Simulation summary

* an O vacancy with added S near the interface of amorphous HfO2 on amorphous SiO2, 0.3 Å into the amorphous HfO2 from interface 1: HISS (remark: one site in one model; a metastable level in HSE06; the glass itself may hold the carrier; includes a wider rearrangement of the stack; an unsure charge correction; the same calculation in HSE06 missed its lab check) +4/+3 trap level above the valence band edge of amorphous HfO2 0.83 eV